Simulation summary

## orthorhombic ScAlO3 [Pnma]
HSE06 results
cell volume per atom: 11.3 Å³/atom

## trigonal Mg2SI2 [P-3m1]
r²SCAN+rVV10 results
cell volume per atom: 26.8 Å³/atom